At the PBEsol on r2SCAN+rVV10 geometries level, a wurtzite-phase Al0.67Sc0.33N (0001) layer between two grounded Ti-terminated TiN (111) contacts (8 cation planes thick, ordered alloy with zigzag chains of the rarer cation, rock-salt TiN strained to fit the film, abrupt single-domain model, polarized from bottom to top, with one added N atom in the layer of cation plane 4 from the bottom, one per 55 Å², neutral cell) (remark: not checked against measurements; the electrode is strained by up to 5.6%) shows a ΔE_f(added N), N2 reference at 0 K, uncorrected of 2.29 eV.